DFT results

Task: estimate the LDA result for wurtzite Al0.67Sc0.33N with Y on 16.7% of the cation sites (stress-free, one quasi-random Al24Sc16Y8N48 cell) (remark: the same calculation in r2SCAN+rVV10 missed its lab check).
Answer: high-frequency dielectric constant perpendicular to the c axis 5.91 and ε∞ parallel to c 6.17

Q: What does r2SCAN+rVV10 on rev-vdW-DF2 geometries give for an ordered monolayer of the thiol C11H24S (R-SH → RS* + ½ H2, R = undecyl) on bare Ag(111) surface (surface density 4.63 molecules per nm², 1 in each cell) (remark: not checked against measurements)?
A: The Φ_bare is 4.53 eV.